Computed values

When an O atom (bonded to 2 In and 1 Zn; 2.37 Å from the defect) at interstitial H (charge +1; as a hydroxyl; nearest metals Zn at 2.3 Å, Zn at 2.5 Å, In at 2.5 Å, In at 2.6 Å and In at 2.8 Å) in amorphous InGaZnO4 is calculated with DFT-r2SCAN (remark: such values missed their lab check; a learned potential made the glass), the ¹⁷O NMR quadrupolar coupling parameter C_Q is 3.07 MHz and the asymmetry ηQ of the quadrupole coupling tensor is 0.60.